* copper nickel oxide Cu5NiO8 [R-3m, #166]: DFT (PBE) DOS within ~0.4 eV of EF 0.743 states/eV per atom, spin polarization near the Fermi level 9.50 %, maximum atom-resolved spin moment 0.529 Bohr magnetons, Ni3O4–Cu3O4 mixing energy (Fd-3m endmembers as reference) -38.63 meV atom⁻¹
* In2GaSb3 [P3m1]: DFT (PBE) (remark: doubtful) DOS within ~0.4 eV of EF 0.050 states/eV per atom